First-principles data

HSE gives NbOsP (space group F-43m) (remark: without LO-TO splitting) a highest optical phonon frequency at Γ of 276 cm⁻¹.
GFN1-xTB (tight binding) gives AlAg8 (space group I4/mmm, #139) (biaxial ε∥ = -1.5%, (110) plane) a strain energy of 1.594 meV/atom and a mean in-plane stress (negative in compression) of -1.007 GPa.
r²SCAN gives Sn2Si3 (space group Cm) a lowest zone-center optical phonon frequency (negative if imaginary) of 40.52 cm⁻¹.
GGA-PBEsol predicts that CuPdCaP2 (space group I-4m2, #119) has a bulk modulus K of 116 GPa.
PET-OMat-S (machine-learned potential) predicts that ErYC4 (space group Cmmm, #65) (in the unit cell of LaYC4) (remark: without LO-TO splitting) has a highest optical phonon frequency at Γ of 1582 cm⁻¹.
GGA-PBEsol predicts that Ga2Al2N2PAs (space group Fmm2, #42) has a ΔHf of -0.43 eV per atom.
r²SCAN gives Ga5N4Sb (space group I-4m2, #119) a V/N of 14.4 Å^3/atom.
LDA gives GaNb2P (space group R-3m, #166) (in the unit cell of Zr2GaP) a DOS near EF (about ±0.2 eV) of 0.712 states/eV per atom and a mean Fermi speed of 3.526 10⁵ m/s.
GGA-PBEsol predicts that CuAuSn (space group I4/mmm) (+4.5% uniaxial strain along [110]) has a DOS near EF (about ±0.2 eV) of 0.310 states/eV per atom and a σ (uniaxial, tension positive) of 2.776 GPa.
r²SCAN+rVV10 predicts that Sc3LuO6 (space group R3, #146) has a conduction-band effective mass of 2.03 m₀.
r²SCAN+rVV10 gives In3Ga5As8 (space group P3m1, #156) a V/N of 24.6 Å^3/atom.
HSE06+BSE predicts that KBa2BiO5 (space group Immm) (-2% biaxial strain in the (010) plane) has an electron–hole binding energy of the lowest direct excitonic state of 0.916 eV.